Simulation summary

* α-cristobalite SiO2(101) with 4.9 single silanols per nm², reaction O-Hf(OMe)3* + H → O-Hf(OMe)2* + MeOH (ligand's removal by a hydrogen atom; following O-H* + Hf(OMe)4 → O-Hf(OMe)3* + MeOH; the grafted Hf is bonded to one O and one OH of the surface), 1.63 nm² cell: rev-vdW-DF2//r²SCAN+rVV10 (remark: not checked against measurements) adsorption energy prior to reaction, negative for binding -0.22 eV, overall reaction energy, from separated reactants to separated products 0.60 eV, pre-desorption reaction energy, from separated reactants to adsorbed products -0.09 eV, energy cost of desorbing the gaseous product from the surface 0.69 eV
* amorphous InGaZnO₄ cooled from the melt at 270 K/ps, Ga atom (with a share of the trapped electrons; neighbours O at 1.86, 1.91 and 2.17 Å; nearest metal Ga at 2.53 Å; 2.53 Å from the defect) at interstitial H (charge -1; as a hydroxyl; nearest metals Zn at 2.4 Å, Zn at 2.5 Å, Ga at 2.5 Å, Zn at 2.9 Å and Zn at 3.1 Å): HSE06 ΔSCF on r²SCAN geometries (remark: not checked against measurements; a learned potential made the glass; metals trap two of the electrons, and in HSE06 such forms are almost never as stable as charge +1; without the cell's charged background, about 0.2 eV higher per unit of positive charge) Ga 2p core-level shift (CLS) from the mean Ga binding energy in the pristine film -0.44 eV